{"compound": "amorphous InGaZnO4 (cooled at 270 K/ps)", "system": "O atom (bonded to 2 Ga and 1 Zn; 2.87 Å from the defect) at an O vacancy holding one H (charge -1; as H on metal; the missing O was bonded to 2 In, 1 Ga and 1 Zn; nearest metals In at 1.9 Å, Ga at 1.9 Å, Zn at 2.0 Å, In at 2.7 Å and Ga at 3.6 Å)", "method": "r²SCAN", "remark": "such values missed their lab check; a learned potential made the glass; it may ionize in a larger cell; metals trap two of the electrons, and in HSE06 such forms are almost never as stable as charge +1", "oxygen-17 quadrupolar coupling C_Q [MHz]": 5.69, "electric-field-gradient (EFG) asymmetry η": 0.70}